Calculated properties

According to DFT-r2SCAN, monoclinic Ca$_{5}$NbO$_{6}$ in C2/m has an average of the 6 shortest interatomic distances from the Ca site of 2.372 Å.
At the DFT-HSE06 level, monoclinic ordered Ca$_{2}$AuAs$_{0.5}$P$_{0.5}$ in P2/m shows an average of the 6 shortest interatomic distances from the Ca site of 3.039 Å.